the reaction Mo(C2H5)F* → Mo(C2H5)* + F* on Mo(110) was studied in RPBE//rev-vdW-DF2 (remark: this method puts whole depositions too far uphill), where its reaction energy (each species adsorbed separately) equals 0.58 eV.

Within r²SCAN+rVV10//rev-vdW-DF2, CCHCH2CCCHCHC(a) → CCHCH2CC(a) + CHCHC(a) on the ruthenium (0001) surface (remark: not checked against measurements) is found to have a reaction energy (each species adsorbed separately) of 0.05 eV.